Computed values

Crystal & Space group & Method & Result \\
\hline
CaTh2Co2 & R-3m & r²SCAN & energy above competing phases 124 meV/atom \\
NaCu2S2 & P42/m & r2SCAN+rVV10 & energy above competing phases 91 meV/atom; states at Fermi level 0.32 per eV per atom \\
V4WO13 & Pm & r²SCAN & energy above competing phases 28 meV/atom \\
Ga4SnTeSe3 & Pnma & r2SCAN+rVV10 & energy above competing phases 28 meV/atom \\
AcCuPb & P63/mmc & r²SCAN & energy above competing phases 8 meV/atom \\
PtUO4 & C2/m & r2SCAN+D4 & energy above competing phases 61 meV/atom \\
KSbP2S6 & P212121 & r2SCAN+rVV10 & energy above competing phases 12 meV/atom \\
VReO6 & P1 & r²SCAN & energy above competing phases 21 meV/atom \\
NaScTi2O6 & Pmc21 & HSE06 & energy above competing phases 16 meV/atom \\
LaNiSn & P-6m2 & r²SCAN & energy above competing phases 46 meV/atom; states at Fermi level 0.78 per eV per atom \\
PdAg4Zn4In & P4mm & r²SCAN & energy above competing phases 49 meV/atom; states at Fermi level 0.24 per eV per atom \\
LiLuPb & P63mc & r²SCAN & energy above competing phases 6 meV/atom; states at Fermi level 0.18 per eV per atom \\
LiH (lithium hydride) & P63/mmc & r2SCAN+rVV10 & energy above competing phases 26 meV/atom \\
BeHCl & P212121 & r²SCAN & energy above competing phases 17 meV/atom \\
Mg2GaTe2I3 & P3m1 & r2SCAN+rVV10 & energy above competing phases 12 meV/atom \\
TlBaScBr6 & P21 & r2SCAN+rVV10 & energy above competing phases -4 meV/atom \\
VMoO5(OH) & P1 & r²SCAN & energy above competing phases 37 meV/atom \\
Mg4Pt3Sb4 & P-43m & r²SCAN & energy above competing phases 44 meV/atom; states at Fermi level 0.34 per eV per atom \\
NaBiS2 (sodium bismuth sulfide) & C2/c & r²SCAN & energy above competing phases 18 meV/atom \\
Ca2Sn3Te5 & I4/mmm & r2SCAN+rVV10 & energy above competing phases 12 meV/atom \\
RbCdScTe3 & Cmcm & r²SCAN & energy above competing phases 21 meV/atom \\
Tl2Se3Cl2 & C2 & r2SCAN+rVV10 & energy above competing phases 29 meV/atom \\
SrCa4 & P63/mmc & r2SCAN+rVV10 & energy above competing phases 16 meV/atom; states at Fermi level 1.02 per eV per atom \\
K2CaTiO4 & I-4 & r²SCAN & energy above competing phases 61 meV/atom \\
LiCa2N & P-3m1 & r²SCAN & energy above competing phases 29 meV/atom; states at Fermi level 0.34 per eV per atom \\
K2PdH2 & Fdd2 & r²SCAN & energy above competing phases 41 meV/atom \\
Ra4IrPt & R-3m & r²SCAN & energy above competing phases 71 meV/atom; states at Fermi level 0.51 per eV per atom \\
PtInGa & F-43m & r2SCAN+rVV10 & energy above competing phases 61 meV/atom; states at Fermi level 0.36 per eV per atom \\
W3Re2B4C3 & P3m1 & r²SCAN & energy above competing phases 78 meV/atom; cohesive energy 7.46 eV/atom; states at Fermi level 0.23 per eV per atom \\
CaTi4CN4 & R-3m & r²SCAN & energy above competing phases 16 meV/atom; states at Fermi level 0.29 per eV per atom \\